Computed values

* BaSrICl3 (R3m): DFT (PBEsol) computed minimum direct energy gap 4.759 eV
* LaAgAu<sub>2</sub> (I4/mmm), at the lattice parameters of LaRhAu<sub>2</sub>: HSE06 hybrid DFT computed bandgap energy 0.0 eV
* MgAg<sub>2</sub>Cu (I4/mmm), +2.4% biaxial (110) strain at constant perpendicular cell length: HSE06 hybrid DFT computed bandgap energy 0.0 eV
* HfZrTiS6 (P312), on the lattice of HfZrTiSe6: HSE06+D3(BJ) computed bandgap energy 1.6 eV
* V<sub>2</sub>CoSi<sub>2</sub> (Immm): r2SCAN+rVV10 density of states within about 0.2 eV of the Fermi energy 0.737 states/eV per atom
* CaSn<sub>2</sub>S<sub>3</sub> (I4/mmm), ε_[100] = +1.5%, uniaxial: MN15 average volume per atom 25 Å³/atom
* NiPd<sub>2</sub>In<sub>3</sub> (P-3m1), at the lattice parameters of Pd<sub>2</sub>PtIn<sub>3</sub>: HSE12s lowest ω<sub>opt</sub>(Γ) (< 0 if imaginary) 44.73 cm^-1
* TiAgAl<sub>3</sub> (P3m1), at the lattice parameters of TiCuAl<sub>3</sub>: r2SCAN+rVV10+SOC density of states within about 0.2 eV of the Fermi energy 0.535 states/eV per atom
* ZnInCd<sub>3</sub> (Cm), at the lattice parameters of ZnInGa<sub>3</sub>: PET-OMAD-S (machine-learned potential) (remark: without LO-TO splitting) highest-frequency Γ mode without LO–TO splitting 283 cm^-1
* Po<sub>3</sub>TeSe<sub>8</sub> (C2): rVV10 average volume per atom 30 Å³/atom
* Ba<sub>2</sub>Pd<sub>2</sub>SiGe<sub>5</sub> (Amm2): DFT (PBEsol) density of states within about 0.4 eV of the Fermi energy 0.346 states/eV per atom, arithmetic mean of the Voigt and Reuss shear moduli 44.29 GPa, Young's modulus (Voigt–Reuss–Hill average) 112.5 GPa, maximum zone-centre phonon frequency ω<sub>max</sub> of the modelled cell 287.0 cm^-1, mixing enthalpy with respect to I4mm BaPdSi<sub>3</sub> and I4mm BaPdGe<sub>3</sub> 3.119 meV/atom, isotropic Poisson ratio (VRH) 0.271
* NaCaHgSb (F-43m): mTASK (remark: doubtful) electron effective mass 0.25 m0
* Heusler ScCo<sub>2</sub>Sn, (001) plane strained biaxially by -1.5%: PET-OMat-S (machine-learned potential) lowest ω<sub>opt</sub>(Γ) (< 0 if imaginary) 183.1 cm^-1
* Ni6SbAs (Cmmm): DFT (PBEsol) E<sub>form</sub> -0.1 eV per atom
* InS (P-6m2): r2SCAN+D3(BJ) E<sub>form</sub> -0.8 eV per atom [expt.: InS (Pnnm): formation enthalpy -133.9 kJ/mol (298 K)]
* Ga<sub>3</sub>AlNAs<sub>3</sub> (Pm), (001) plane strained biaxially by -0.5%: r2SCAN meta-GGA cell parameter a 6.178 angstrom, length of lattice vector b 3.730 angstrom, lattice parameter c 6.611 angstrom, density 5.177 g/cm3, average nearest-neighbor distance 2.201 angstrom, distance from arsenic to the closest atom in its first coordination shell 2.354 angstrom
* VMoSi<sub>4</sub> (C2/m): DFT (PBEsol) computed bandgap energy 0.0 eV
* Pt<sub>2</sub>AlGaGe<sub>2</sub> (P-4m2): MS-B86bl average volume per atom 17 Å³/atom
* Sc<sub>3</sub>Al<sub>3</sub>P<sub>2</sub>O<sub>6</sub> (C2/m): evGW0@r2SCAN computed bandgap energy 3.1 eV
* CaZnPN (P4/nmm): HSE06 hybrid DFT E<sub>form</sub> -0.6 eV per atom
* Y<sub>6</sub>AlCr<sub>2</sub>N<sub>3</sub> (C2/m): HSEsol (remark: not the ground state) average volume per atom 20 Å³/atom
* PtZn<sub>3</sub> (P4/mmm): DFT (PBEsol) average volume per atom 14 Å³/atom
* NaScPb<sub>2</sub>O<sub>6</sub> (R3), (10-10) plane strained biaxially by +0.5%: HSE12s computed minimum direct energy gap 2.062 eV
* Y<sub>2</sub>O<sub>2</sub>Se (P-3m1): PET-OMat-S (machine-learned potential) average volume per atom 18 Å³/atom